Computed values

Zr3Te in Pm-3m, on the lattice of Ti3Te / HISS (remark: doubtful) / ⟨v$_F$⟩: 4.881 10⁵ m/s
B2 MnPd in Pm-3m, +1.2% biaxial strain in the (001) plane / r2SCAN meta-GGA (remark: not the ground state; doubtful) / ⟨v$_F$⟩: 6.434 10⁵ m/s / E$_{strained}$ − E$_{unstrained}$: -6.762 meV/atom
rhombohedral Ca$_2$PtB in #160 / HSE06 hybrid DFT (remark: doubtful) / ⟨v$_F$⟩: 4.461 10⁵ m/s
Au2SbTe in P-6m2, on the lattice of Cu2SbTe / WC (remark: doubtful) / ⟨v$_F$⟩: 11.25 10⁵ m/s
tetragonal MgTiPt$_2$ in #123 / SCAN+rVV10 (remark: doubtful) / ⟨v$_F$⟩: 6.009 10⁵ m/s
trigonal Zr$_2$C (dizirconium carbide) in #164 / DFT-LDA (remark: doubtful) / ⟨v$_F$⟩: 2.812 10⁵ m/s
orthorhombic Y$_2$InSi in #38 / r2SCAN+rVV10 (remark: doubtful) / ⟨v$_F$⟩: 3.708 10⁵ m/s
L12 Ag3Mg in Pm-3m / vdW-DF3-opt1 (remark: doubtful) / ⟨v$_F$⟩: 12.07 10⁵ m/s
W3Mo in Fm-3m / r2SCAN meta-GGA / ⟨v$_F$⟩: 6.232 10⁵ m/s / direction-averaged ω$_p$: 7.274 eV / ρ$_{0λ}$ averaged over transport directions: 8.696 10⁻¹⁶ Ω m²
tetragonal ScLaYAg in #99 / DFT-LDA (remark: doubtful) / ⟨v$_F$⟩: 2.574 10⁵ m/s
MgZr3 in Pm-3m / mBEEF (remark: doubtful) / ⟨v$_F$⟩: 2.127 10⁵ m/s
tetragonal Au$_3$Cu in #123 / HSE06 hybrid DFT (remark: doubtful) / ⟨v$_F$⟩: 13.49 10⁵ m/s
tetragonal Li$_2$AgZn in #123, 6 GPa / HISS (remark: doubtful) / ⟨v$_F$⟩: 9.909 10⁵ m/s
rhombohedral LaNi$_2$Ge in #166 / DFT (PBEsol) / ⟨v$_F$⟩: 4.080 10⁵ m/s / polycrystalline shear modulus in the Voigt-Reuss-Hill approximation: 30.20 GPa / isotropic Young's modulus in the Voigt–Reuss–Hill (VRH) scheme: 82.47 GPa / elastic modulus C$_{11}$: 183.5 GPa / elastic modulus C$_{12}$: 68.76 GPa / elastic modulus C$_{13}$: 70.89 GPa
tetragonal Nb$_2$Ag in #139 / DFT (PBEsol) (remark: doubtful) / ⟨v$_F$⟩: 5.144 10⁵ m/s
tetragonal Sc$_2$CuGa in #123 / r2SCAN meta-GGA (remark: doubtful) / ⟨v$_F$⟩: 3.614 10⁵ m/s